Relaxed structures from a DFT study of an As vacancy near the interface of Al2O3 on In0.5Ga0.5As(110)

They can include metastable forms and reference structures, such as a clean host or a free molecule. Learned potentials proposed many of the starting structures, and made any amorphous part.

A periodic cell (Al120As107Ga60H8In48O180, charge +1), relaxed in HSE06:
523
Lattice="11.849 12.4576 0 -11.849 12.4576 0 0.4713 -0.3127 30.4117" pbc="T T T"
As 1.642 4.124 0.162
As 1.632 8.223 0.2
As -4.478 8.269 0.193
As 7.356 8.271 0.181
As 1.645 16.582 0.154
As 1.633 20.679 0.189
As -10.219 12.427 0.314
As 1.623 12.429 0.335
As -4.025 16.614 0.434
Ga 3.098 6.176 0.494
As 7.83 16.601 0.461
Ga 3.099 18.636 0.494
Ga -2.762 14.382 0.647
Ga -2.941 6.466 0.687
Ga -2.902 10.047 0.742
Ga 8.942 10.037 0.72
Ga 9.088 14.371 0.651
Ga -2.948 18.929 0.664
Ga -9.114 10.286 0.829
As -4.089 12.294 0.837
As 7.755 12.288 0.83
Ga 2.72 10.292 0.859
Ga -9.101 14.544 0.879
Ga 2.751 14.547 0.886
H -3.273 12.319 2.116
H 8.575 12.3 2.107
In 0.234 4.115 2.376
In 0.28 8.206 2.447
In 0.227 16.576 2.363
In 0.282 20.665 2.436
In -5.781 8.194 2.474
In 6.064 8.197 2.469
In -11.678 12.338 2.497
In 0.167 12.346 2.515
In -5.726 16.605 2.496
In 6.121 16.603 2.512
As -1.344 2.015 2.636
As 4.449 6.148 2.581
As -1.396 6.184 2.575
As -7.433 10.239 2.617
As 4.415 10.241 2.629
As -1.353 14.48 2.639
As -7.379 14.554 2.618
As 4.467 14.555 2.63
As -1.401 18.648 2.556
As 4.449 18.605 2.584
As -1.395 22.683 2.637
As -1.392 10.228 2.656
In -5.998 12.376 2.695
In 5.85 12.379 2.694
As 1.702 4.082 4.59
Ga -2.807 6.149 4.64
As -4.214 8.202 4.594
As 1.749 8.184 4.62
As 7.634 8.206 4.586
As -10.113 12.36 4.621
As 1.729 12.363 4.637
Ga 9.012 14.436 4.647
As -4.181 16.526 4.615
As 1.696 16.54 4.58
As 7.672 16.524 4.623
Ga -2.809 18.608 4.627
As 1.746 20.64 4.613
Ga 3.136 6.116 4.657
Ga -8.77 10.267 4.703
Ga -2.851 10.273 4.663
Ga 3.076 10.272 4.713
Ga 8.999 10.276 4.65
As -4.244 12.362 4.668
As 7.607 12.364 4.665
Ga -2.842 14.437 4.654
Ga -8.775 14.473 4.687
Ga 3.069 14.473 4.696
Ga 3.132 18.571 4.657
As -1.464 1.959 6.714
In 0.124 4.043 6.683
As -1.465 6.119 6.718
As 4.475 6.108 6.724
In -5.788 8.178 6.693
In 0.122 8.195 6.664
In 6.062 8.187 6.688
As -7.373 10.264 6.741
As -1.47 10.276 6.709
As 4.475 10.271 6.746
In 0.127 12.351 6.704
As -7.393 14.434 6.745
As -1.477 14.418 6.729
In -5.777 16.498 6.704
In 0.115 16.497 6.668
In 6.068 16.494 6.703
As -1.473 18.575 6.711
As 4.469 18.561 6.726
In 0.117 20.648 6.655
As -1.468 22.735 6.698
In 0.134 24.805 6.691
In -5.799 12.355 6.771
In 6.049 12.36 6.769
As 4.45 14.434 6.755
As 1.717 8.182 8.743
As 1.704 20.63 8.74
As 1.692 4.032 8.794
Ga -2.829 6.091 8.79
Ga 3.077 6.099 8.759
As -4.192 8.169 8.774
As 7.656 8.181 8.771
Ga -8.768 10.24 8.784
Ga -2.835 10.252 8.771
Ga 3.087 10.257 8.795
Ga 9.016 10.261 8.761
As -10.129 12.325 8.781
As -4.2 12.333 8.834
As 1.705 12.329 8.795
As 7.649 12.337 8.832
Ga -8.789 14.421 8.797
Ga -2.831 14.404 8.817
Ga 3.059 14.412 8.814
Ga 9.024 14.401 8.79
As -4.197 16.476 8.8
As 1.684 16.48 8.777
As 7.656 16.469 8.788
Ga 3.068 18.547 8.76
Ga -2.835 18.558 8.789
As 4.474 6.088 10.796
In -5.788 8.136 10.848
In 0.126 8.155 10.814
In 6.056 8.165 10.844
As -7.371 10.22 10.832
As -1.476 10.234 10.828
As 4.483 10.25 10.845
In 6.042 16.435 10.849
As 4.47 18.525 10.794
In 0.117 20.626 10.817
As -1.484 22.706 10.828
As -1.451 1.926 10.866
In 0.14 4.002 10.919
As -1.465 6.071 10.866
In -5.837 12.332 10.879
In 0.118 12.317 10.88
In 6.054 12.352 10.912
As -7.42 14.4 10.871
As -1.492 14.39 10.918
As 4.423 14.388 10.893
In -5.809 16.458 10.865
In 0.114 16.457 10.881
As -1.477 18.54 10.871
In 0.145 24.761 10.869
Ga 3.114 6.024 12.832
Ga -2.934 10.246 12.821
Ga 8.918 10.282 12.836
Ga 3.116 18.513 12.838
Ga -2.872 6.024 12.909
As -4.221 8.111 12.943
As 1.728 8.112 12.874
As 7.619 8.146 12.946
Ga -8.67 10.189 12.921
Ga 3.111 10.181 12.891
As -10.068 12.251 12.942
As 1.749 12.262 12.943
Ga -8.781 14.369 12.941
As 1.741 16.452 12.945
Ga -2.895 18.501 12.911
As 1.759 20.599 12.855
As 1.722 3.984 13.021
As -4.273 12.318 12.966
As 7.602 12.376 13.03
Ga -2.872 14.374 13.002
Ga 3.089 14.365 12.994
Ga 9.082 14.42 12.96
As -4.277 16.447 12.995
As 7.603 16.429 12.956
In -0.106 8.147 14.748
As -1.614 10.228 14.845
In 0.003 20.591 14.776
As -1.517 22.688 14.812
As -1.468 5.942 14.936
In 0.039 12.227 14.912
In 11.918 12.299 14.906
As -1.493 18.47 14.94
As 4.385 18.513 14.945
As -1.134 2.139 14.951
As 4.351 6.07 14.978
In 6.026 8.083 15.036
As -7.299 10.182 15.011
As 4.462 10.168 14.98
As -7.216 14.352 14.993
As -1.381 14.379 15.015
In 0.18 16.45 15.04
In -5.782 8.063 15.054
As 4.438 14.37 15.126
In 5.999 16.446 15.05
In 6.064 12.273 15.211
In -5.784 16.534 15.17
In -5.537 12.245 15.273
In 0.629 4.354 15.452
Ga 2.402 6.36 16.532
Ga 8.986 14.068 16.527
Ga 2.593 18.688 16.646
Ga -9.014 9.73 16.725
Ga 2.727 9.924 16.704
Ga 8.959 10.154 16.833
Ga -8.399 13.669 16.92
As 7.898 16.295 16.93
Ga -2.723 6.061 17.047
As 0.999 8.255 17.03
Ga -2.91 10.178 16.95
As -10.051 12.001 16.958
As 1.697 12.205 16.963
Ga 2.836 14.384 17.027
As -3.904 16.222 17.009
Ga -2.827 18.426 17.022
As 1.096 20.536 17.051
As -4.262 8.009 17.208
As 7.591 8.012 17.164
As 7.67 12.237 17.313
As 1.488 16.553 17.321
As -4.037 12.351 17.437
Ga -2.217 14.12 17.351
O 3.333 6.554 18.224
H -8.295 9.372 18.183
H 3.456 9.366 18.151
H 7.1 16.077 18.193
O 3.576 19.059 18.242
O -1.512 22.468 18.24
O -1.512 9.958 18.333
H -4.687 16.363 18.3
O -1.079 15.278 18.482
O -1.821 5.721 18.731
O -1.883 18.009 18.849
O 10.717 13.001 18.884
O -8.315 13.826 18.861
O 3.404 13.905 18.922
O -1.339 12.938 18.986
Al 11.032 11.358 19.136
O -6.871 16.54 19.076
O 4.98 16.539 19.143
Al -0.528 16.892 19.117
Al -0.865 11.327 19.23
O -0.007 3.196 19.271
Al 3.796 7.983 19.277
Al -9.628 12.445 19.308
Al 2.109 12.587 19.318
Al 3.831 5.35 19.358
Al 3.818 17.794 19.411
Al 3.872 20.404 19.364
O 5.232 9.096 19.535
Al -0.668 4.706 19.567
Al 7.048 8.505 19.599
O -6.569 9.037 19.597
Al -4.761 8.405 19.682
O 8.073 9.932 19.665
Al -2.096 21.606 19.696
O 0.829 23.531 19.676
Al -2.108 9.067 19.775
O -3.773 9.85 19.758
O 0.793 11.183 19.777
O -3.072 20.167 19.84
Al -0.363 1.664 19.918
O -3.068 7.608 19.903
Al -7.825 15.179 19.939
Al -0.683 14.285 19.965
Al 4.014 15.173 19.996
O 2.765 4.151 20.121
O -5.552 11.584 20.107
O 6.293 11.631 20.085
O -8.575 11.16 20.191
O 3.233 11.241 20.188
O 2.785 16.589 20.232
Al -2.858 18.534 20.236
O 4.583 6.652 20.286
O 2.248 8.347 20.308
O 1.104 13.825 20.277
Al -5.612 16.522 20.348
O 2.279 20.769 20.284
O 1.309 1.109 20.37
Al -2.851 5.944 20.352
Al -6.905 10.564 20.405
Al 4.906 10.629 20.359
O -5.911 14.798 20.418
Al 6.21 16.518 20.43
O 0.677 18.152 20.393
O 4.531 19.067 20.432
O -4.578 5.447 20.524
O 0.584 5.718 20.502
Al 1.903 10.091 20.537
O 5.933 14.796 20.454
O -4.509 17.889 20.491
Al 1.916 22.486 20.509
O -0.562 21.032 20.646
O -0.579 8.583 20.73
O 10.107 10.814 20.706
O -1.93 4.338 20.772
O -1.772 10.799 20.79
Al -3.736 11.212 20.8
Al 8.123 11.255 20.758
Al -5.537 13.164 20.775
Al 6.329 13.181 20.816
O -0.922 16.077 20.75
Al 0.775 19.852 20.855
Al 0.765 7.449 20.973
O -3.807 13.016 21.121
O 8.081 13.055 21.101
Al 1.676 4.602 21.436
O -5.125 7.974 21.45
O 6.731 8.005 21.371
Al 5.884 6.42 21.496
Al 1.66 17.109 21.49
O -1.127 1.382 21.628
Al 5.885 18.846 21.579
O -1.194 13.672 21.671
O 3.538 14.627 21.677
O -8.291 14.715 21.653
Al 1.908 1.788 21.848
Al 1.851 14.283 21.797
O -6.482 17.07 21.804
O 5.378 17.025 21.911
O -2.029 18.438 21.855
Al -0.636 22.46 21.93
Al -0.656 10.033 22.006
O 4.998 10.21 22.113
O -6.661 12.903 22.06
O 5.224 12.891 22.098
O 1.224 22.443 22.131
O -2.311 6.266 22.188
O 1.209 9.989 22.165
O -6.835 10.2 22.165
Al -2.843 13.912 22.232
Al 9.034 14.008 22.198
Al -1.644 16.709 22.238
O 1.044 3.219 22.41
O -4.074 10.527 22.445
O 7.776 10.548 22.382
Al -2.038 4.521 22.498
Al 6.492 9.296 22.543
O 1.134 15.698 22.517
Al -5.349 9.269 22.604
O -3.107 15.645 22.608
O 2.579 5.465 22.675
O 2.605 17.935 22.725
O 0.566 19.567 22.677
O 0.536 7.142 22.765
O 8.594 15.657 22.761
O -10.452 13.009 23.015
O 1.413 13.014 22.974
Al 11.443 12.967 23.032
Al 4.781 14.441 23.024
Al -7.029 14.474 22.983
Al -1.217 19.669 22.978
O 5.117 6.679 23.057
Al -1.252 7.309 23.132
Al -0.381 12.954 23.059
O -1.401 21.404 23.15
O -1.419 9.017 23.245
O 11.044 11.315 23.231
O 5.152 19.108 23.155
Al 4.304 5.091 23.274
O -0.776 11.325 23.33
Al -7.095 11.645 23.255
Al 4.748 11.618 23.253
Al 4.305 17.531 23.349
O -0.801 4.486 23.746
Al 1.959 9.699 23.741
O -2.908 12.955 23.717
O 8.953 12.983 23.666
O -0.716 16.903 23.712
Al 1.977 22.175 23.709
O 2.867 8.209 23.828
O 2.883 20.684 23.844
Al 1.952 6.649 23.915
Al 7.96 11.475 23.933
O -5.406 14.471 23.868
Al 1.953 19.129 23.902
Al -3.894 11.454 23.987
O 6.372 14.411 23.958
O -7.564 15.938 23.998
O 4.248 15.907 24.046
O -8.63 10.941 24.14
O -7.786 13.261 24.149
Al -4.256 15.803 24.105
O -5.687 8.746 24.226
O 6.159 8.735 24.155
O 3.23 10.889 24.151
O 6.25 11.697 24.189
O -5.598 11.758 24.191
O 4.052 13.2 24.171
Al 7.473 15.746 24.233
O -0.71 1.643 24.339
Al 0.401 3.076 24.258
Al 0.465 15.52 24.295
Al 4.522 7.699 24.355
O -0.676 14.095 24.357
Al 4.522 20.147 24.414
Al -9.522 13.104 24.519
Al 2.317 13.092 24.509
Al -1.119 10.142 24.647
O -4.935 17.257 24.63
O -1.724 19.231 24.601
Al -1.124 22.576 24.556
O 6.833 17.223 24.742
O -1.657 6.862 24.772
O 2.042 2.339 24.902
O 3.609 6.058 24.86
O 0.705 9.762 24.946
O 8.884 10.36 24.918
O 3.598 18.523 24.919
O 0.7 22.23 24.887
O -2.965 10.383 25.008
O 2.049 14.758 24.978
Al -2.342 13.802 25.222
Al 9.474 13.798 25.225
Al -0.616 17.857 25.248
Al -0.615 5.415 25.315
Al 5.945 13.101 25.313
Al -5.854 13.182 25.28
O -3.037 15.431 25.347
O 0.937 6.424 25.417
O 8.764 15.418 25.411
O 0.9 18.917 25.377
Al -8.157 15.319 25.534
Al 3.687 15.303 25.596
O 0.225 3.89 25.839
Al -5.304 8.526 25.946
Al 6.551 8.535 25.877
O 7.715 12.941 25.938
O 0.239 16.363 25.851
Al -8.525 11.088 25.973
Al 3.325 11.079 25.975
O 2.055 12.306 26.048
O -4.14 12.985 25.956
O -4.323 7.038 26.137
O -7.043 8.218 26.135
O 4.813 8.22 26.079
O -9.78 12.333 26.059
O -4.321 19.505 26.057
Al -2.574 19.543 26.134
Al -2.577 7.076 26.263
O -6.919 11.532 26.304
O 4.936 11.544 26.301
O -6.855 14.322 26.32
Al -4.997 17.808 26.267
O -1.074 22.829 26.338
O -1.069 10.342 26.428
O 4.981 14.292 26.36
Al 6.822 17.811 26.366
Al 3.782 5.66 26.602
O 2.987 4.041 26.704
Al 8.991 10.153 26.742
O 2.989 16.502 26.749
Al 3.772 18.13 26.657
O -1.652 18.161 26.739
Al 0.646 22.459 26.75
O -1.674 5.655 26.813
O 2.534 9.764 26.84
Al 0.666 9.986 26.8
Al -2.865 10.141 26.824
O 2.512 22.229 26.812
O -4.717 9.857 26.94
O 7.142 9.863 26.871
O -1.761 13.922 26.868
O 10.083 13.909 26.87
O 5.369 5.489 27.041
Al -2.868 15.557 27.149
O 5.348 17.979 27.148
Al 1.17 19.33 27.129
Al 1.32 3.704 27.221
Al 1.198 6.854 27.165
Al 8.975 15.555 27.196
Al 1.315 16.178 27.249
O -2.4 20.884 27.254
O 2.917 7.005 27.416
O -2.409 8.421 27.367
O 2.88 19.483 27.43
Al 3.755 8.605 27.488
O -4.123 16.81 27.473
O 7.708 16.797 27.543
Al 3.72 21.082 27.514
O 0.314 8.31 27.606
O 0.292 20.79 27.563
Al -6.098 10.79 27.687
Al 5.778 10.771 27.665
Al -3.93 12.848 27.72
Al 7.931 12.831 27.707
O 0.946 2.015 27.802
Al -10.085 12.818 27.847
Al 1.759 12.823 27.829
O 0.943 14.479 27.811
O 0.752 5.295 27.947
O 0.738 17.782 27.939
O 0.492 23.96 27.947
O -2.777 11.521 27.994
O 0.507 11.507 27.973
O 9.078 11.498 27.96
Al -6.894 13.727 28.073
Al 4.952 13.693 28.102
Al -0.76 1.881 28.23
Al -0.766 14.361 28.233
O -1.44 3.528 28.336
O -5.568 12.391 28.287
O 6.293 12.366 28.282
O 3.39 13.024 28.276
O -8.452 13.06 28.27
O -3.801 14.495 28.266
O 8.041 14.467 28.284
O -1.446 16.014 28.295
Al -0.998 17.717 28.327
Al -0.975 5.229 28.385
O 4.775 9.605 28.438
O -7.125 9.642 28.47
Al -1.195 20.754 28.598
Al -1.158 8.292 28.665
Al -1.121 11.523 28.791
Al 10.719 11.511 28.777
Al -4.891 15.822 28.85
Al 6.95 15.782 28.899
O -6.414 15.085 29.003
O 5.43 15.037 29.055
O -1.348 19.107 29.327
O -1.307 6.632 29.377
O -1.25 9.861 29.513
O -1.15 13.216 29.495
O 10.699 13.194 29.493
O -1.273 22.302 29.478
H 4.638 5.875 29.751
H 4.646 18.33 29.76
